First-principles data

| Compound | Symmetry | Case | Theory | Result |
|---|---|---|---|---|
| CsKCdO2 | C2/m | - | HSE | calculated band gap 2.12 eV |
| CaSiO2S | P4mm | - | SevenNet-l3i5 (machine-learned potential) | lowest optical phonon at the zone centre (negative if imaginary) 188.4 cm⁻¹ |
| ordered Ta1.5Nb0.5Rh2In | No. 38 | - | GGA-PBEsol | density of states within about 0.2 eV of the Fermi level 0.824 states/eV per atom |
| HfZrS3Se | Pm | -2% uniaxial strain along [001] | PET-OMat-S+D3(BJ) (machine-learned potential) | volume 22.2 Å³ per atom |